Simulation summary

K2BeSnS4 (I-42m) by GW (G0W0 from r²SCAN) => calculated energy band gap 4.3 eV
BaSn(BO3)2 (Pa-3) by r²SCAN+rVV10 => bulk modulus B 124 GPa
Sr₃Tl₂H₂ (I4/mmm), wavelength: 633, thickness: 10 by r²SCAN+rVV10 => minimum plasma energy over polarizations 1.66 eV, photon-energy span of the optically clear window above the lowest-lying plasmon mode 0.00 eV, optical reflectivity at a wavelength of 633 nm 63 %, localised surface plasmon Q factor (−ε1/ε2) for 633 nm light 0.49, CIELAB lightness 78, CIE a* 9
ThAu2Al2 (I4/mmm) by GGA-PBEsol => density 11.29 g cm⁻³, total density of states (TDOS) at EF 0.48 per eV per atom
MgCoGe (P4/nmm) by r²SCAN => rms group velocity of electrons at the Fermi energy 5.46 10⁵ m/s
double perovskite K₂NaAlH₆ by HSE06+D3 => calculated energy band gap 3.7 eV
RbIO₃ (R3m) by r²SCAN, for one domain at 0 K => magnitude of d33 along [001] 24.0 pC/N
RhAgH2 (R-3m) by r²SCAN => ΔHf 0.0 eV/atom
La₂Ni₂I (Ama2) by GGA-PBEsol => net magnetization 0.0 μ_B/atom
Li₂TbAl (Fm-3m), temperature: 300, doping: 20 by GGA-PBEsol (remark: 4f levels left out) => conductivity effective mass at an electron concentration of 10²⁰ cm⁻³ and 300 K 0.27 m_0, Nv*K* for electrons (n = 10²⁰ cm⁻³, T = 300 K) 9.0, inertial (conductivity) effective mass at 300 K with 10²⁰ holes/cm³ 0.38 m_0, complexity factor Nv*K* at a hole doping level of 10²⁰ cm⁻³ and T = 300 K 4.5
antifluorite Na2S (Fm-3m) by r²SCAN => net magnetization 0.0 μ_B/atom
Ti2Nb3 (I4/mmm) by r²SCAN => cell volume per atom 18 Å3/atom